According to r²SCAN, a (010)-oriented PbMg$_{7}$Cd$_{24}$Te$_{32}$ surface (space group Fmm2, no. 42) has a surface energy of 0.27 J/m2.

At the r²SCAN level, a (221)-oriented Sc$_{3}$GaO surface (space group Pm$\bar{3}$m, no. 221) (remark: perhaps lowered by a distortion) shows a surface energy of 1.45 J/m2.

At the r²SCAN level, a (0001)-oriented GdNi$_{3}$AlB surface (space group P6/mmm, no. 191) shows a surface energy of 1.83 J/m2.

At the r²SCAN+rVV10 level, a (11$\bar{2}$3)-oriented ScRu$_{2}$ surface (space group P6$_{3}$/mmc, no. 194) shows a surface energy of 2.72 J/m2.

According to r²SCAN, a (001)-oriented Sr$_{16}$LuRh$_{7}$Ta$_{8}$O$_{48}$ surface (space group I4/m, no. 87) has a surface energy of 1.36 J/m2.

At the r²SCAN level, a (010)-oriented ordered Ge$_{0.1875}$Si$_{0.8125}$ surface (space group P1, no. 1) shows a surface energy of 1.53 J/m2.

According to r²SCAN, a (112)-oriented HfZn$_{8}$Si$_{7}$Sb$_{16}$ surface (space group I$\bar{4}$, no. 82) (remark: may be polar) has a surface energy of 0.70 J/m2.

At the r²SCAN+rVV10 level, a (102)-oriented KCdCl$_{3}$ surface (space group Pnma, no. 62) shows a surface energy of 0.29 J/m2.

At the r²SCAN level, the (11-2) surface of Sc5Cu2 (space group C2/c) shows a surface energy of 1.41 J/m2.

According to r²SCAN, the (111) surface of Zr4PtGa (space group P4/mcc) has a surface energy of 1.89 J/m2.

At the r²SCAN level, a (13$\bar{3}$)-oriented Ga$_{2}$Te$_{3}$ surface (space group Cc, no. 9) shows a surface energy of 0.36 J/m2.

At the r²SCAN level, a (110)-oriented ScSi surface (space group Pnma, no. 62) shows a surface energy of 1.45 J/m2.

At the r²SCAN level, the (001) surface of CuGa5Se8 (space group P-42m) shows a surface energy of 0.26 J/m2.

At the r²SCAN level, the (10-12) surface of NiAs-type CrSb (space group P63/mmc) shows a surface energy of 0.99 J/m2.

At the r²SCAN level, the (111) surface of Hf2N (space group Pnnm) shows a surface energy of 2.19 J/m2.

According to r²SCAN, a (0001)-oriented Ba$_{2}$InRuO$_{6}$ surface (space group P$\bar{3}$m1, no. 164) has a surface energy of 1.21 J/m2.

According to r²SCAN, a (20$\bar{2}$1)-oriented Fe$_{3}$InGe$_{2}$ surface (space group P6/mmm, no. 191) has a surface energy of 1.33 J/m2.

At the r²SCAN level, a (116)-oriented YCu$_{2}$Ge$_{2}$ surface (space group I4/mmm, no. 139) shows a surface energy of 1.22 J/m2.

According to r²SCAN, a (102)-oriented LuPt$_{2}$Si$_{2}$ surface (space group I4/mmm, no. 139) has a surface energy of 1.31 J/m2.

At the r²SCAN+rVV10 level, the (001) surface of CaZrBi (space group I4/mmm) shows a surface energy of 0.54 J/m2.

At the r²SCAN level, a (110)-oriented Ni$_{9}$GaB$_{8}$ surface (space group Cmcm, no. 63) (spin-unpolarized) shows a surface energy of 2.13 J/m2.

According to r²SCAN, a (310)-oriented half-Heusler LaPdBi surface has a surface energy of 0.94 J/m2.

At the r²SCAN level, a (11$\bar{2}$2)-oriented Ti$_{2}$Mn$_{3}$Si surface (space group P6$_{3}$/mmc, no. 194) shows a surface energy of 2.16 J/m2.

According to r²SCAN, a (021)-oriented Ca$_{7}$NiSc$_{16}$Se$_{32}$ surface (space group C2/m, no. 12) has a surface energy of 0.62 J/m2.

According to r²SCAN+rVV10, a (102)-oriented CsSCN surface (space group Pnma, no. 62) has a surface energy of 0.24 J/m2.

At the r²SCAN+rVV10 level, a (001)-oriented AgCuCdSnSe$_{4}$ surface (space group I$\bar{4}$, no. 82) shows a surface energy of 0.52 J/m2.

According to r²SCAN+rVV10, a (0001)-oriented 1T-PdTe$_{2}$ surface has a surface energy of 0.37 J/m2.

According to r²SCAN+rVV10, a (100)-oriented MnPdTe$_{4}$ surface (space group C2/m, no. 12) has a surface energy of 0.28 J/m2.

According to r²SCAN+rVV10, a (102)-oriented Cu$_{2}$SBr surface (space group I$\bar{4}$2d, no. 122) has a surface energy of 0.50 J/m2.

At the r²SCAN level, the (100) surface of CdZnGe2Sb4 (space group I-4) shows a surface energy of 0.49 J/m2.

According to r²SCAN+rVV10, a (010)-oriented Sc$_{5}$As$_{4}$Te surface (space group Immm, no. 71) has a surface energy of 0.76 J/m2.

At the r²SCAN+rVV10 level, a (30$\bar{1}$)-oriented Mg$_{2}$Sn$_{2}$As$_{3}$P surface (space group C2, no. 5) shows a surface energy of 0.82 J/m2.